Calculated properties

Q: What does r2SCAN-D4//ωB97X-D3(BJ) give for the gas-phase ion-pair formation e⁻ + HfI(NMe2)3 → HfI(NMe2)2⁺ + NMe2⁻ + e⁻ (remark: not checked against measurements)?
A: The thermochemical threshold at 0 K is 9.57 eV.

Task: estimate the B2GP-PLYP-D3(BJ)//ωB97X-D3(BJ) result for the gas-phase dissociative electron attachment e⁻ + SiH2(NMe2) → SiH(NMe2) + H⁻ (remark: not checked against measurements).
Answer: thermochemical threshold at 0 K 1.62 eV